{"compound": "C16H22Br6F2N2Si", "space_group": "P-1", "method": "rVV10", "lowest optical phonon at the zone centre (negative if imaginary) [cm⁻¹]": 23.18}
{"compound": "Lu4AsTe3", "space_group": "Cmmm", "method": "PET-OMAD-S (machine-learned potential)", "lowest optical phonon at the zone centre (negative if imaginary) [cm⁻¹]": 20.08}
{"compound": "Ge7S6Se", "space_group": "R-3", "method": "PET-MAD-S 1.6 (machine-learned potential)", "lowest optical phonon at the zone centre (negative if imaginary) [cm⁻¹]": 59.84}
{"compound": "Pd6MnV", "space_group": "P4/mmm", "method": "PBEsol", "lowest optical phonon at the zone centre (negative if imaginary) [cm⁻¹]": 71.49}
{"compound": "L12 Cu3Ag", "space_group": "Pm-3m", "method": "r2SCAN", "lowest optical phonon at the zone centre (negative if imaginary) [cm⁻¹]": 126.5}
{"compound": "rhombohedral S", "space_group": "R-3", "system": "at 0.5 GPa", "method": "PET-OMAD-S+D3(BJ) (machine-learned potential)", "lowest optical phonon at the zone centre (negative if imaginary) [cm⁻¹]": 115.3}
{"compound": "BaSbTe2F", "space_group": "P21/c", "method": "rVV10", "lowest optical phonon at the zone centre (negative if imaginary) [cm⁻¹]": 24.32}
{"compound": "ZnNbF6", "space_group": "Fm-3m", "method": "PET-MAD-S 1.6 (machine-learned potential)", "lowest optical phonon at the zone centre (negative if imaginary) [cm⁻¹]": -59.48}
{"compound": "Zr2Li3Ga", "space_group": "Fmmm", "method": "MACE-MPA-0 (machine-learned potential)", "lowest optical phonon at the zone centre (negative if imaginary) [cm⁻¹]": 58.83}
{"compound": "Nb2WV2", "space_group": "R-3m", "method": "PBEsol", "lowest optical phonon at the zone centre (negative if imaginary) [cm⁻¹]": 154.9}
{"compound": "NiPt2Fe", "space_group": "P2/m", "method": "EAM (force field)", "lowest optical phonon at the zone centre (negative if imaginary) [cm⁻¹]": 64.77}
{"compound": "VTi5C6", "space_group": "C2/m", "method": "SevenNet-0 (machine-learned potential)", "lowest optical phonon at the zone centre (negative if imaginary) [cm⁻¹]": 131.1}